Computed values

We ran WC on VC (space group P63/mmc) (starting prototype: wurtzite) and found that its average DOS within approximately ±0.2 eV of the Fermi level is 0.673 states/eV per atom and its mean carrier speed at the Fermi energy is 3.652 10⁵ m/s. When BaCa2Pb (space group Cmcm) is calculated with DFT-HSE06, the average DOS within approximately ±0.2 eV of the Fermi level is 0.243 states/eV per atom, the polycrystalline shear modulus in the Voigt-Reuss-Hill approximation is 13.96 GPa, the VRH-averaged elastic modulus E is 34.51 GPa, the ν_VRH is 0.236, the speed of sound (longitudinal, polycrystalline) is 3.082 km/s and the S-wave velocity of the polycrystalline material is 1.812 km/s. We ran DFT-PBEsol on PbSnBi2 (space group Fm-3m) and found that its average DOS within approximately ±0.2 eV of the Fermi level is 0.620 states/eV per atom and its mean carrier speed at the Fermi energy is 10.91 10⁵ m/s. We ran DFT-r2SCAN on BaCa2Sn (space group Cmcm) ((001) biaxial strain, ε = +0.8%) and found that its average DOS within approximately ±0.2 eV of the Fermi level is 0.335 states/eV per atom, its strain energy Es is 0.525 meV/atom and its avg. in-plane stress (+ = tension) is 0.271 GPa. When NiIrCu6 (space group P4/mmm) (+1% biaxial strain in the (001) plane) is calculated with DFT (LDA), the average DOS within approximately ±0.2 eV of the Fermi level is 0.694 states/eV per atom. When Pb3Si6C (space group Imm2) is calculated with DFT-r2SCAN, the average DOS within approximately ±0.2 eV of the Fermi level is 0.163 states/eV per atom. We ran DFT (LDA) on Mn2Ga2Se5 (space group P-3m1) (remark: not the ground state) and found that its average DOS within approximately ±0.2 eV of the Fermi level is 0.393 states/eV per atom, its polycrystalline shear modulus in the Voigt-Reuss-Hill approximation is 21.24 GPa, its VRH-averaged elastic modulus E is 54.82 GPa, its second-order elastic constant C11 is 94.01 GPa, its second-order elastic constant C12 is 37.60 GPa and its second-order elastic constant C13 is 19.85 GPa. We ran DFT (LDA) on Ba2IrC6 (space group Fm-3m) and found that its average DOS within approximately ±0.2 eV of the Fermi level is 0.959 states/eV per atom.